Calculated properties

Ag2LiRhH6 (space group P-3m1) was studied in DFT-LDA, where its volume equals 11.3 A^3/atom.